Computed values

According to HSE06, Ge1 Pb4 S5 (I4) has a calculated band-gap energy of 1.07 eV.
According to PBEsol, Mn2 Zn3 Zr1 (P4/mmm) has a mean density of states in a window of roughly ±0.4 eV centred on E_F of 0.670 states/eV per atom and a highest spin magnetic moment among all atomic sites of 3.251 μB.